Simulation summary

When a (11-20) thin film of VTaC2 (≈9-Å-thick layer, film plane {110} in the underlying cubic frame, outermost V exchanged for W) is calculated with DFT-PBE, the mean nearest-neighbour distance is 2.108 Å, the thickness between the outermost atoms is 7.905 Å and the nearest-neighbour distance from a substitution site to the rest of the slab is 2.016 Å.
We ran DFT-PBEsol on the (11-20) surface plane of Ga2NAs [P3m1] (thickness t = 9.0 Å) and found that its mean nearest-neighbour distance is 2.094 Å, its slab thickness d between the centres of the outermost atoms is 8.571 Å and its closest atom–atom distance is 1.826 Å.
When the (10-10) surface plane of NiAs-type SnCu (thickness t = 10.7 Å) is calculated with DFT-r2SCAN, the mean nearest-neighbour distance is 2.567 Å, the slab thickness d between the centres of the outermost atoms is 9.164 Å and the closest atom–atom distance is 2.478 Å.
We ran rev-vdW-DF2 on a free-standing 2D crystal of Ge2SSe [Pmc2_1] (1-layer-thick film) and found that its mean nearest-neighbour distance is 2.468 Å, its thickness between the outermost atoms is 2.504 Å, its lattice constant a is 3.832 Å and its lattice constant b is 4.283 Å.
When the (010) surface of TiIrO4 [P21/c] (9.2 Å film) is calculated with DFT-PBEsol, the mean nearest-neighbour distance is 1.873 Å, the slab thickness d between the centres of the outermost atoms is 9.009 Å and the closest atom–atom distance is 1.804 Å.
When the (010) surface plane of NbPt2 [Immm] (thickness t = 8.0 Å) is calculated with DFT-PBE, the mean nearest-neighbour distance is 2.756 Å, the slab thickness d between the centres of the outermost atoms is 5.963 Å and the closest atom–atom distance is 2.721 Å.
We ran DFT-PBEsol on the (001) surface plane of CoNi [Fd-3m] (thickness t = 5.2 Å) and found that its mean nearest-neighbour distance is 2.413 Å, its slab thickness d between the centres of the outermost atoms is 3.381 Å and its closest atom–atom distance is 2.407 Å.
We ran DFT-PBEsol on a (10-10) thin film of NiCu2Al3 (≈7-Å-thick layer, film plane {211} in the underlying cubic frame, outermost Al exchanged for In) and found that its mean nearest-neighbour distance is 2.469 Å, its thickness between the outermost atoms is 6.609 Å and its nearest-neighbour distance from a substitution site to the rest of the slab is 2.551 Å.